DFT results

DFT (PBEsol) run on Zr2TiMoSi8 (P2) finished: average Mo-site bond length (10 nearest neighbors) = 2.712 angstrom